Calculated properties

AlCo8Ga3Mn4 [R-3m, #166]
functional: PBEsol
lattice constant a: 3.982 Å
lattice constant c: 39.02 Å

Co2Si2Zr [I4/mmm, #139]
functional: r2SCAN+rVV10+SOC
density of states within about 0.4 eV of the Fermi level: 0.485 states/eV per atom

ordered Ta0.25Nb0.75Mo [Pmmm, #47], neutral niobium vacancy defect (VNb) (site 1 of 2), 32-atom host supercell, chemical potentials taken from the elemental phases
functional: SG4
remark: doubtful: it includes the strain energy of another functional's geometry
formation energy: 5.06 eV

AlInBr6 [C2]
functional: PET-OMat-S+D3(BJ) (machine-learned potential)
volume: 29.4 Å³/atom

Hf2In3Zr [Cmmm, #65], (010) facet, 6.6 Å slab
functional: PBEsol
work function: 4.00 eV

sodium tetraiodoaluminate [I-4, #82], (100) facet, 10.7 Å slab
functional: HSE06
calculated smallest direct gap: 4.920 eV

BaKO6Ta2 [Fm-3m, #225], neutral nitrogen at an interstitial site (N_i), 30-atom host supercell, chemical potentials taken from the elemental phases
functional: MACE-MPA-0 (machine-learned potential)
formation energy: 3.27 eV

F6Fr2Hg [Fm-3m, #225], neutral native mercury interstitial (Hg_i), supercell of 36 atoms
functional: PBEsol
remark: doubtful: the average over energy may be far from the value at the Fermi level itself, and can even change the other way
density of states within about 0.4 eV of the Fermi level: 0.481 states/eV per atom